Task: estimate the PW91 result for ferroelectric orthorhombic HfO2(100) (10.4-Å-thick slab) (remark: doubtful: it includes the strain energy of another functional's geometry).
Answer: surface energy γ 1.28 J m-2